The H_i-Mo_W complex in 2H-WS2 (#194) (2H polytype, at the measured lattice, charge +1, Cs symmetry) was studied in HSE, where its ⟨d(H–W)⟩ over 3 W neighbors of the defect H equals 1.851 Å.